Mo(CH3)F5* dissociation into MoF5* and CH3* on Mo(111); RPBE//rev-vdW-DF2 (remark: a lower path, on which other bonds change too, may exist; only an estimate, as no saddle converged); activation barrier relative to the adsorbed reactant: 1.09 eV
elementary step CH3CH2CH2C* → CH3CH2CHC* + H* on the Si-terminated (210) surface of HfSi (cell with b < c < a); RPBE//rev-vdW-DF2; activation barrier relative to the adsorbed reactant: 0.62 eV
dissociation of adsorbed PH into adsorbed H and P on Rh(100); optB88-vdW//rev-vdW-DF2 (remark: the same calculation in rev-vdW-DF2 missed its lab check; the saddle is mainly another motion than the bond's breaking); activation barrier relative to the adsorbed reactant: 0.61 eV
the reaction BH2OCH(CH2N(CH3)2)(CH3)* → dmap* + BH2* on Ni(111), dmap: 1-dimethylamino-2-propoxide; RPBE//rev-vdW-DF2 (remark: a lower, chelated state may have been missed); activation barrier relative to the adsorbed reactant: 1.26 eV
the reaction Ru(acac)3* → Ru(acac)2* + acac* on Ru(10-15) precovered with 8.9 H per nm², 1.69 nm² cell, acac: acetylacetonate; RPBE//rev-vdW-DF2 (remark: the reactant is unbound in this method, so this means little); activation barrier relative to the adsorbed reactant: 0.32 eV
the reaction HCO* → CH* + O* on Al-terminated D023-ZrAl3(110); RPBE//rev-vdW-DF2; activation barrier relative to the adsorbed reactant: 0.31 eV
reaction Ir(MeCp)(cod)* → Ir(cod)* + (MeCp)* on Ir(111) precovered with 5.6 CO per nm², 1.61 nm² cell, cod: 1,5-cyclooctadiene; r²SCAN+rVV10//rev-vdW-DF2 (remark: the same calculation in rev-vdW-DF2 missed its lab check on clean surfaces' barriers; DFT didn't follow the whole path); activation barrier relative to the adsorbed reactant: 1.24 eV; transition-state energy relative to the gas-phase reactant: -0.19 eV
SiH3N(CH3)2(ads) → N(CH3)2(ads) + SiH3(ads) on Si-terminated TiSi2(111) (C54 phase) precovered with 17.6×10¹⁴ Ti atoms/cm², 1.36 nm² surface supercell; optB88-vdW//rev-vdW-DF2 (remark: the same calculation in rev-vdW-DF2 missed its lab check on clean surfaces' barriers; the program warned about an electronic state; an adsorbed state may be short-lived; it may split as it lands); activation barrier relative to the adsorbed reactant: 0.18 eV
the reaction Ni(Me-amd)2* → Ni(CH3NC(CH3)NCH2)(Me-amd)* + H* on Ni/Si-terminated NiSi(010) (axes b < a < c), Me-amd: N,N'-dimethylacetamidinate; RPBE//rev-vdW-DF2 (remark: the surface itself rearranges; the barrier may be too low, as DFT didn't follow the whole path; may include a sideways shift of the top layer, which this method favours); activation barrier relative to the adsorbed reactant: 1.11 eV
the reaction Co(tmeda)* → Co(CH3N(CH3)CH2CHN(CH3)CH3)* + H* on Co/Si-terminated CoSi2(110), tmeda: tetramethylethylenediamine; optB88-vdW//rev-vdW-DF2 (remark: the same calculation in rev-vdW-DF2 missed its lab check); activation barrier relative to the adsorbed reactant: 0.84 eV
bond scission in NbCl5* yielding NbCl4* + Cl* on Si-terminated NbSi2(10-12) after adsorption of an additional 13.7 Si atoms nm⁻², 1.53 nm² surface supercell; r²SCAN+rVV10//rev-vdW-DF2 (remark: the same calculation in rev-vdW-DF2 missed its lab check on clean surfaces' barriers; a ligand has nearly left the adsorbed molecule; the layer has a lower arrangement that the search missed; the surface itself rearranges); activation barrier relative to the adsorbed reactant: 0.25 eV
the reaction AlH2(acac)* → AlH(acac)* + H* on Pt(111), acac: acetylacetonate; rev-vdW-DF2 (remark: this method missed its lab check; the saddle is mainly another motion than the bond's breaking); activation barrier relative to the adsorbed reactant: 0.06 eV; transition-state energy relative to the gas-phase reactant: -0.25 eV
the reaction CH3C(CH)N* → CH2C(CH)N* + H* on Al/Cu-terminated θ-CuAl2(101); r²SCAN+rVV10//rev-vdW-DF2 (remark: the same calculation in rev-vdW-DF2 missed its lab check; the surface itself rearranges); activation barrier relative to the adsorbed reactant: 1.33 eV
the reaction SiHCl3* → SiCl3* + H* on Ru/Si-terminated CsCl-type RuSi(110) precovered with 3.1 PF3 per nm², 0.97 nm² cell; rev-vdW-DF2 (remark: this method missed its lab check on clean surfaces' barriers); activation barrier relative to the adsorbed reactant: 0.28 eV; transition-state energy relative to the gas-phase reactant: -0.15 eV
CH3CH2CH2(ads) → CH3CHCH2(ads) + H(ads) on RuAl(110) with mixed Al/Ru termination; RPBE//rev-vdW-DF2; activation barrier relative to the adsorbed reactant: 0.11 eV
the reaction TaF* → Ta* + F* on Si-terminated TaSi2(10-12) precovered with 3.9 Cl per nm², 1.53 nm² cell; rev-vdW-DF2 (remark: this method missed its lab check on clean surfaces' barriers); activation barrier relative to the adsorbed reactant: 1.32 eV; transition-state energy relative to that on the clean surface, both referenced to the gas phase: 0.18 eV
Hf(NH3)F2(ads) → Hf(NH3)F(ads) + F(ads) on HfN(100) with mixed Hf/N termination; RPBE//rev-vdW-DF2; activation barrier relative to the adsorbed reactant: 1.35 eV
CH2C(CH)CH2(ads) → CH2C(C)CH2(ads) + H(ads) on Al-terminated NiAl(100); r²SCAN+rVV10//rev-vdW-DF2 (remark: the same calculation in rev-vdW-DF2 missed its lab check; an H atom lies under the surface at this top, so a lower path may exist; a much lower path may exist); activation barrier relative to the adsorbed reactant: 1.87 eV
reaction Sc(Me-amd)Cp2* → ScCp2* + Me-amd* on Al/Sc-terminated Al3Sc(111) precovered with 2.0 Me-amd per nm², 2.03 nm² cell, Me-amd: N,N'-dimethylacetamidinate; r²SCAN+rVV10//rev-vdW-DF2 (remark: the same calculation in rev-vdW-DF2 missed its lab check on clean surfaces' barriers); activation barrier relative to the adsorbed reactant: 2.73 eV; transition-state energy relative to the gas-phase reactant: 1.82 eV
SiHOCH(CH3)2(ads) → SiOCH(CH3)2(ads) + H(ads) on Ti5Si3(0001) with mixed Si/Ti termination; optB88-vdW//rev-vdW-DF2 (remark: the same calculation in rev-vdW-DF2 missed its lab check; the program warned about an electronic state; the barrier may be too low, as DFT didn't follow the whole path); activation barrier relative to the adsorbed reactant: 0.73 eV
the reaction CH2CHCHCCH2* → CH2CCHCCH2* + H* on Al/Cu-terminated η2-CuAl(001) (axes b < c < a); RPBE//rev-vdW-DF2; activation barrier relative to the adsorbed reactant: 1.55 eV; transition-state energy relative to the gas-phase reactant: 0.16 eV
Si2Cl6* → SiCl2SiCl3* + Cl* step on Si-terminated t-MoSi2(112) at a N(CH3)2 precoverage of 3.2 nm⁻², 1.24 nm² surface supercell; r²SCAN+rVV10//rev-vdW-DF2 (remark: the same calculation in rev-vdW-DF2 missed its lab check on clean surfaces' barriers; the barrier may be too low, as DFT didn't follow the whole path); activation barrier relative to the adsorbed reactant: 1.03 eV; transition-state energy relative to the gas-phase reactant: 0.42 eV